{"compound": "GdMnGe2O7", "space_group": "Cmme", "method": "HSE06", "calculated band gap [eV]": 3.60}